DFT results

| Formula | Case | Theory | Remark | Result |
|---|---|---|---|---|
| dissociation of [La(NH2OH)(H2O)7]³⁺ into [La(NH2OH)(OH)(H2O)6]²⁺ and H⁺ in water | ligand, in any protonation state: hydroxylamine | r2SCAN-D4/SMD//B3LYP-D4 with 12 explicit outer waters | the same calculation in ωB97M-V/SMD missed its lab check; the method's mean absolute error on like measurements is 2.6 log units | pKa at 25 °C 7.0 |
| aqueous deprotonation step [TeO(HO2)2(OH)3]⁻ → [TeO2(HO2)2(OH)2]²⁻ + H⁺ | ligand, in any protonation state: peroxide | ωB97M-V/SMD//B3LYP-D4 with no outer waters and a literature proton hydration energy | this method missed its lab check; the method's mean absolute error on like measurements is 4.1 log units | pKa at 25 °C 9.2; standard Gibbs energy of reaction at 25 °C 52.3 kJ/mol |